Simulation summary

[r2SCAN meta-GGA] monoclinic ZrO₂ (P2₁/c), Ge_{Zr} center, net spin 0 μB at charge 0 and 1 μB at charge -1 (remark: one charge is never the lowest (negative U); from an extrapolated curve; such barriers missed their lab check, and real ones can be far lower): classical thermal barrier for electron capture from the 1D configuration-coordinate model, starting charge state 0 = 0.08 eV, activation barrier for capture of an electron at charge 0, Marcus model = 0.07 eV
[r2SCAN meta-GGA] Si-I, Cr_{Si} center, neutral, 2 unpaired electrons: isotropic on-site force constant of Cr = 10.9 eV/Å²
[rev-vdW-DF2] SiH₂N(C(CH₃)(NCH(CH₃)₂))(CH(CH₃)₂)* → iPr-amd* + SiH₂* on the Si-terminated CoSi₂(111) surface, iPr-amd: N,N'-diisopropylacetamidinate: length of the breaking N-Si bond in the transition state = 2.35 Å, ν_imag of the transition state (magnitude, slab frozen) = 138 cm^-1, q_Bader(ads) at the TS = -0.33 e, E_ZPE(TS) − E_ZPE(IS) = -0.05 eV
[r2SCAN meta-GGA] amorphous In-Ga-Zn-O (In:Ga:Zn = 1:1:4), Zn atom (bonded to 5 O; to 4 O without the defect; 3.61 Å from the defect) at interstitial H (charge -1; as a hydroxyl; nearest metals Ga at 2.5 Å, Zn at 2.7 Å, In at 2.8 Å, Ga at 3.4 Å and Zn at 3.6 Å) (remark: not checked against measurements; a learned potential made the glass; metals trap two of the electrons, and in HSE06 such forms are almost never as stable as charge +1; includes a lasting rearrangement of the glass; without the cell's charged background, about 0.2 eV higher per unit of positive charge; with the core hole its sign may differ): initial-state zinc 1s core-electron binding energy minus its mean value in the film without defects = -0.68 eV, initial-state Zn 1s core-level shift (CLS) from the same atom's binding energy in the pristine structure = -0.98 eV
[HSE06 hybrid DFT] β-Si₃N₄ (P6₃/m), B_{Si}-Hᵢ complex, net spin 0 μB at charge 0 and 1 μB at charge -1, in a metastable form at charge 0 (remark: a lower electronic state was found; one charge is never the lowest (negative U); from an extrapolated curve; such values missed their lab check): Franck–Condon shift dFC in charge state -1, from the geometry of charge state 0 = 2.27 eV
[B2GP-PLYP-D3(BJ)//ωB97X-D3(BJ)] gas-phase dissociative ionization e⁻ + CrCp2 → CrCp⁺ + Cp + 2 e⁻ (remark: not checked against measurements): 0 K thermochemical threshold energy = 10.27 eV
[r2SCAN meta-GGA] Ir (Fm3̄m), freestanding 1.16-nm-thick (100)-oriented thin film, 6 atomic layers, with 6.7 O atoms/nm² adsorbed in an ordered layer on the top face, 300 K, current along [011] (remark: not checked against measurements): width-normalised ballistic conductance for a chemical potential shift of -0.2 eV = 18.6 G₀/nm, width-normalised ballistic conductance for a chemical potential shift of -0.1 eV = 18.1 G₀/nm, width-normalised ballistic conductance for a chemical potential shift of +0.1 eV = 19.5 G₀/nm, width-normalised ballistic conductance for a chemical potential shift of +0.2 eV = 18.3 G₀/nm
[ωB97M-V//ωB97X-D3(BJ)] Br⁻ + TiClBr dissociation channel of isolated TiClBr₂⁻ (remark: not checked against measurements): 0 K dissociation energy = 2.73 eV
[r²SCAN+rVV10] a shorted capacitor of tetragonal (P4mm) BaTiO3 (001) between V(001) electrodes, 16 cation planes thick, ending in TiO2 below and BaO above, bcc V strained to fit the film, abrupt single-domain model, polarized away from the top interface, at the interface that the polarization points away from (remark: not checked against measurements; the electrode is strained by up to 5.9%): film–electrode spacing, measured from the outermost cations to the first electrode plane = 2.62 Å, interface-plane rumpling on the electrode side = 0.55 Å, total Bader charge in the interface-side half of the electrode slab = 2.18 e/nm², mean Bader charge on the outermost oxygen atoms of the film = -1.30 e, maximum height of the film's O atoms above its outermost cation plane = 0.54 Å
[r2SCAN meta-GGA] Ir substituting for W in amorphous Ni₅₅W₄₅, mean over sites (remark: not checked against measurements; a learned potential made the glass; only 1 site gave a value): substitutional energy with respect to bulk iridium and bulk tungsten = -0.31 eV
[transition-state theory on r²SCAN+rVV10] bare W(110), bis(ethylcyclopentadienyl)ruthenium adsorbed on a full inhibitor layer of acetylacetone (enol) (bound by Hacac → C5H7O2* + ½ H2; 2.7 per nm²), 1.48 nm² cell (remark: not checked against measurements; with estimated vibrations): Arrhenius activation energy Ea,des for desorption of the intact molecule, T = 250 °C = 0.68 eV, log10(ν_des / s⁻¹) for desorption of the intact molecule at 250 °C = 18.2, 150 °C rate constant for desorption as the intact molecule, as log10(k/s⁻¹) = 10.1, 250 °C rate constant for desorption as the intact molecule, as log10(k/s⁻¹) = 11.7, 350 °C rate constant for desorption as the intact molecule, as log10(k/s⁻¹) = 12.7
[r²SCAN+rVV10] polar orthorhombic (Pca21) HfO₂ with Sr on 3.12% of the cation sites and compensating vacancies on 1.56% of the O sites, (111) film at +1% biaxial strain, one quasi-random Hf31SrO63 cell, uniform polarization reversal with the polar and spacer layers swapping roles (remark: this method missed its lab check; another path to the same state is lower; real films switch at far lower fields): intrinsic switching field from the maximum slope of the energy path, forward = 14.7 MV/cm, Ec,int from the path's maximum slope, backward direction = 14.2 MV/cm
[r²SCAN on r²SCAN+rVV10 geometries] hydroxylated rutile SnO2(110), with 4.7 terminal OH and 4.7 bridging OH per nm²: out-of-plane electronic dielectric constant at the center of a thin slab = 3.9
[r²SCAN with HSE06 band edges] diamond-cubic Ge, P_{Ge} center, with the pure elements as reservoirs (remark: an unsure finite-size correction; not checked against measurements): formation energy with the Fermi level at midgap = 0.47 eV, q minimizing the formation energy E_f(q) at EF = Eg/2 above the VBM = 1 e
[transition-state theory on ωB97M(2)//PBE0-D3(BJ)] gas-phase reaction GeMe4 + H2S → GeMe3(SH) + CH4 (remark: not checked against measurements; the barrier from the reactants' complex may be much higher): log10(k′/s⁻¹), with k′ the pseudo-first-order rate constant at 100 Pa co-reactant and 200 °C = -20.4, log10(k′/s⁻¹), with k′ the pseudo-first-order rate constant at 100 Pa co-reactant and 300 °C = -16.2, log10(k′/s⁻¹), with k′ the pseudo-first-order rate constant at 100 Pa co-reactant and 400 °C = -13.2
[ωB97M-V//ωB97X-D3(BJ)] gaseous CFBr, name: bromofluoromethylene: contribution of carbon 2p atomic orbitals to the molecular orbital holding the excess electron in the relaxed anion = 80 %, contribution of fluorine 2p atomic orbitals to the molecular orbital holding the excess electron in the relaxed anion = 10 %, contribution of bromine 4p atomic orbitals to the molecular orbital holding the excess electron in the relaxed anion = 7 %, root-mean-square orbital radius r_rms of the excess electron (relaxed anion) = 1.4 Å
[ωB97X-D3(BJ)] gaseous RuEt(CO)2⁺, singlet, cation of: dicarbonyl(ethyl)ruthenium: Hirshfeld atomic charge of Ru = 0.56 e, Hirshfeld charge on the ethyl group = 0.22 e, Hirshfeld group charge per coordinated carbonyl = 0.11 e
[rev-vdW-DF2] clean copper (111) surface, ordered monolayer of the phosphonic acid C4H11O3P (R-PO(OH)2 → RPO3H* + ½ H2, R = butyl), 5.21 molecules per nm², 2 per cell (remark: not checked against measurements): grafting energy per molecule from the vapour onto the ungrafted surface (favourable when negative) = -1.55 eV, area-normalized reaction energy with respect to the uncoated substrate and the vapor (negative values favorable) = -8.1 eV/nm², Φ_bare = 5.07 eV
[PBEsol on HSE06 geometries] nitrided SiO2 on Si(110), Si dangling bond (backed by three O) (charge +1; 5.7 Å into the amorphous SiO2 from the interface; nearest its centre are Si at 0.0 Å, O at 1.5 Å and O at 1.5 Å) in a stack (remark: atoms' shifts narrowly missed their lab check; one small model of the interface): mean initial-state O 1s core-electron binding energy shift (ΔCEBE) induced by the defect on 3 atoms lying 3.8 Å from its centre = 0.77 eV, defect-induced initial-state Si 2p CLS of a single atom at 3.8 Å from the centre of the defect = 0.63 eV, defect-induced initial-state O 1s CLS of a single atom at 3.9 Å from the centre of the defect = 0.77 eV
[B3LYP-D4/C-PCM] first activated complex formed when an aqueous OH⁻ ion breaks the gallium–antimony bond of the GaSb model compound Ga(OH)₂(H₂O)-SbH₂, 3 further explicit waters, etchant at 1 mol/L, hydrolysis; at this point: Ga-O forms and Ga-Sb breaks: interatomic distance r(Ga-Sb) for the bond to the departing group = 3.448 Å, modulus of the imaginary frequency ωi = 79 cm^-1, length of the partially formed Ga-O bond = 1.996 Å, ∠(incoming group···central atom–leaving group) = 78 degrees
[r²SCAN on r²SCAN+rVV10 geometries] gaseous tetrakis(ethylmethylamido)tin (Sn(NEtMe)4), C atom (bonded to 3 H and N; one of 4 alike), isolated molecule: ground-state q_Bader(C) = 0.42 e, Bader charge on core-ionised C, counting the hole's positive charge = -0.75 e, difference between the highest and lowest initial-state C 1s shifts of like atoms = 0.18 eV
[scalar-relativistic r²SCAN] an isolated pair of neutral Be and Si atoms, lowest electronic state found, spin-unrestricted: N↑ − N↓ at 1.2 Å separation = 2, N↑ − N↓ at 1.3 Å separation = 2, N↑ − N↓ at 1.4 Å separation = 2
[RPBE + dilute-defect thermodynamics] Ni₂Al₃ (P3̄m1), V_{Al} center, the 1a Al site (remark: not checked against measurements): effective defect formation energy in the stoichiometric compound at low temperature = 2.54 eV
[r²SCAN-D4//ωB97X-D3(BJ)] the gas-phase dissociative electron attachment e⁻ + n-C3F7I → CF2ICF2⁻ (as loosely held pieces) + CF3, parent molecule: heptafluoro-1-iodopropane (remark: not checked against measurements): 0 K thermochemical threshold energy = 0.61 eV
[transition-state theory on r²SCAN+rVV10] TiN(111) with a full monolayer of O at the next-layer N lattice sites and 1/3 ML H bonded to O, reaction Mo(cht)(CO)3 → Mo(cht)(CO)2* + CO (Mo(cht)(CO)3 = tricarbonyl(cycloheptatriene)molybdenum), 0.93 nm² cell, gas at 10 Pa (remark: this method missed its lab check on sticking probabilities; a higher saddle may lie on the way): log10 of the net rate per site in s⁻¹ at 150 °C, for this reaction in the absence of competing ones = -10.0, log10 of the net rate per site in s⁻¹ at 250 °C, for this reaction in the absence of competing ones = -8.4, log10 of the net rate per site in s⁻¹ at 350 °C, for this reaction in the absence of competing ones = -7.3, log10 of the net rate per site in s⁻¹ at 450 °C, for this reaction in the absence of competing ones = -6.5
[HSE06 hybrid DFT] O interstitial near the amorphous Al₂O₃/amorphous InGaZn₄O₇ interface, 7.0 Å into the amorphous InGaZn4O7 from interface 2, bonded to 1 In + 3 Zn at charge +2, bonded to 1 Ga + 2 In + 1 Zn at charge -2 (remark: one site in one model; the glass itself may hold the carrier; the defect moves or rebonds away from this site; this method missed its lab check; includes rebonding): ΔQ (+2/+1) = 9.8 amu^½ Å
[CCSD(T)//ωB97X-D3(BJ)] dissociation of (COF)₂ into CFCFO and O in the gas phase, parent molecule: oxalyl fluoride (remark: not checked against measurements; a ground state's spin is unsure): 0 K bond dissociation energy = 7.64 eV
[rev-vdW-DF2] clean Cu₂O(111), ordered monolayer of the phosphonic acid C4H11O3P (R-PO(OH)2 → RPO3H* + H*, R = butyl, H* on a surface anion), 3.23 molecules per nm², 1 per cell (remark: this kind of calculation missed its lab check; a non-stoichiometric surface may be more stable; includes a rearrangement of the surface): molecular layer thickness, taken as the vertical distance from the uncoated surface's top atom to the layer's top atom, H not counted = 5.8 Å
[transition-state theory on HSE06-D3(BJ) on r²SCAN+rVV10 geometries] one H2 molecule on free-standing pristine hexagonal bilayer SiO2 (remark: not checked against measurements; rough, by a factor of ten or more; no tunnelling): common logarithm of the passage rate in s⁻¹ through one opening from gas at 1 bar and 25 °C = 4.1, common logarithm of the passage rate in s⁻¹ through one opening from gas at 1 bar and 400 °C = 6.6
[DFT-LDA] perovskite-type BaTiO₃ in which calcium replaces 6 of the barium atoms in 8 formula units, one quasi-random cell, stress-free, space group P42mc, pseudocubic axes a ≤ b ≤ c (remark: not checked against measurements; the perovskite cell's tilts and polarity may come from its cation order; includes local shifts around the defects): mean Ti polar displacement ⟨ua⟩ = 0.000 Å, mean polar displacement Δ_Ti along b = 0.000 Å, average polar displacement of Ti along c = 0.141 Å
[ωB97M-V//r²SCAN+rVV10] fluorinated α-Al₂O₃(0001) with 15.3 F/nm², ligand transfer F* + Si(CH3)3(NMe2) → NMe2* + SiF(CH3)3, which hands NMe2 to a top Al atom (originally bonded to 3 O and 3 F), 1.37 nm² cell (remark: not checked against measurements; a surface atom is also pulled from its site; the product has a lower form): energy of reaction between the separated reactants and the separated products = 2.33 eV, reaction energy of the product desorption step = 0.92 eV
[r2SCAN meta-GGA] Al at the coincidence interface of Cu(111) with Ti-terminated TiN(111), one solute atom per 0.66 nm², matched at 4:3 surface cells, rotated by 30°, TiN strained by -2.4% and -2.4% (remark: not checked against measurements; an idealized interface, with no sites tried inside the TiN; the conductor would break within itself first): solute free-surface segregation energy, TiN fracture surface vs bulk Cu substitutional site (negative if favourable) = 0.80 eV